DFT results

[PBEsol on rescaled r²SCAN geometries] cubic copper (No. 225), substitutional-interstitial Co-C pair (Co on the Cu site), supercell, N_sites = 108 (remark: not checked against measurements; the functionals find different magnetic states): Eb of the most stable configuration found (Eb > 0 for attraction) = 1.001 eV